Simulation summary

Crystal & Space group & System & Functional & Result \\
\hline
VNi3 & - & (10-10) film, about 8 Å thick, with Pd for the outermost Ni & BEEF-vdW & electron work function 5.08 eV \\
Sc₃Cu₂Al₇ & C2/m, monoclinic & Ge_Al center (6-fold site), on 1 of 21 sublattice sites & MACE-MPA-0 (machine-learned potential) & energy of substitution 0.24 eV \\